ordered Zn₀.₂₅Cd₀.₇₅S [P-43m]
functional: Stillinger-Weber (force field)
ΔH_mix relative to ZnS (F-43m) and CdS (F-43m): 16.88 meV per atom